First-principles data

According to PBEsol, Al3Sr2 (Fdd2) has a resistivity at 300 K of 113.9 μΩ cm.
According to PBEsol, Rh3Ti5 (P4/mmm) has a resistivity at 300 K of 48.3 μΩ cm.
According to r2SCAN, Pd2Ge (P4/nmm) has a resistivity at 300 K of 29.0 μΩ cm.
According to r2SCAN, Al3Cu2Rh (Cmmm) has a resistivity at 300 K of 8.7 μΩ cm.
At the r2SCAN level, Ni2LaB2 (C2/c) shows a resistivity at 300 K of 56.3 μΩ cm.
At the r2SCAN level, InAgCa2 (Fm-3m) shows a resistivity at 300 K of 19.8 μΩ cm.
At the PBEsol level, Al2Zn2MgBa (P-3m1) shows a resistivity at 300 K of 30.3 μΩ cm.
At the PBEsol level, ScHfZnGa (P4mm) shows a resistivity at 300 K of 34.7 μΩ cm.
At the PBEsol level, Ba2Zn2GeSn (P-6m2) (remark: doubtful) shows a resistivity at 300 K of 64.4 μΩ cm.
According to PBEsol, ScPd2In2 (P-3m1) has a resistivity at 300 K of 9.9 μΩ cm.
At the PBEsol level, RhAuSn2 (P-3m1) (on the lattice of NiAuSn2) shows a resistivity at 300 K of 9.9 μΩ cm.
According to r2SCAN, C15 Co2Zr (-0.8% [001] uniaxial strain) has a resistivity at 300 K of 45.1 μΩ cm.
According to PBEsol, Ta4CN3 (Cmm2) has a resistivity at 300 K of 20.4 μΩ cm.
At the r2SCAN level, SnZn2La2 (Immm) shows a resistivity at 300 K of 101.3 μΩ cm.
According to PBEsol, HfScMg (I4mm) has a resistivity at 300 K of 37.0 μΩ cm.
At the PBEsol level, Al4PdSi (R-3m) shows a resistivity at 300 K of 14.5 μΩ cm.
At the PBEsol level, NiCu6Zn (P4/mmm) shows a resistivity at 300 K of 3.9 μΩ cm.
At the r2SCAN level, Zr5C2N3 (P-6m2) shows a resistivity at 300 K of 61.2 μΩ cm.
According to PBEsol, AlPtRh2 (P4/mmm) has a resistivity at 300 K of 13.0 μΩ cm.
At the PBEsol level, CaMgPd2Ga2 (P-3m1) shows a resistivity at 300 K of 15.8 μΩ cm.
At the PBEsol level, Ti6N (Cmmm) shows a resistivity at 300 K of 61.6 μΩ cm.
According to r2SCAN, In2ZnLaAg (I4mm) (with the lattice vectors of MgLaZnIn2) has a resistivity at 300 K of 24.5 μΩ cm.
According to PBEsol, ZnCoRuHf (F-43m) has a resistivity at 300 K of 25.8 μΩ cm.
According to PBEsol, NiMoSi (Imma) (with the lattice vectors of MoNiGa) has a resistivity at 300 K of 58.9 μΩ cm.